Computed values

| crystal | system | theory | remark | result |
|---|---|---|---|---|
| bare 2×2 adatom–rest-atom reconstructed (111) face of Si | S atom (bonded to H and C, and to Si of the surface) of intact adsorbed EtSH, surface coverage 0.65 nm⁻² | r²SCAN ΔSCF on r²SCAN+rVV10 geometries | not checked against measurements; the real surface's full reconstruction is left out; at best metastable, as a reacted form is lower; less sure, as electrons probably drifted into a level that the hole pulls down | S 2p3/2 core-level shift (CLS) referenced to S bonded to H and C in gas-phase C2H5SH 0.28 eV; final-state (screening) part of the S 2p3/2 shift (relative to S bonded to H and C in gaseous EtSH) -2.54 eV |
| hydroxylated (001) face of monoclinic-phase HfO$_2$ bearing 7.6 bridging OH groups per square nanometer | S atom (bonded to 2 H, and to Hf of the surface; donating 2 H bonds to O) of intact adsorbed H2S, surface coverage 0.95 nm⁻² | HSE06 ΔSCF on r²SCAN+rVV10 geometries | not checked against measurements | ΔBE(S 2p3/2) vs. gas-phase H$_2$S (reference S bonded to 2 H) -1.31 eV |
| clean (0001) surface of ruthenium | S atom (bonded to C, and to Ru of the surface) of intact adsorbed COS, surface coverage 0.99 nm⁻² | PBEsol ΔSCF on r²SCAN+rVV10 geometries | not checked against measurements; at best metastable, as a reacted form is lower | ΔBE(S 2p3/2) vs. S bonded to C in COS(g) (adsorbate-free surface work function Φ added) -1.99 eV |
| clean InP(110) surface | S atom (bonded to 2 H, and to In of the surface) of intact adsorbed H2S, surface coverage 0.68 nm⁻² | r²SCAN ΔSCF on r²SCAN+rVV10 geometries | not checked against measurements | ΔBE(S 2p3/2) vs. gas-phase H$_2$S (reference S bonded to 2 H) -1.82 eV; S 2p3/2 binding-energy shift excluding final-state relaxation, relative to S coordinated to 2 H in gaseous H$_2$S 1.24 eV; S 2p3/2 core-level shift minus its initial-state part, relative to S bonded to 2 H in gas-phase H$_2$S -3.06 eV |
| bare C54-TiSi2(001) | S atom (bonded to Si and Ti of the surface) of reacted SO2 (split into 2 × O (on Si and Ti) and S (on Si and Ti)), coverage 0.64 per nm² | RPBE ΔSCF on r²SCAN+rVV10 geometries | not checked against measurements; the thin slab distorts; the surface is metastable, as it has a lower form; other products may be lower | E$_B$(S 2p3/2) + Φ(adsorbate-free surface) − E$_B$(S 2p3/2 of S bonded to 2 O in gas-phase SO$_2$) -9.98 eV |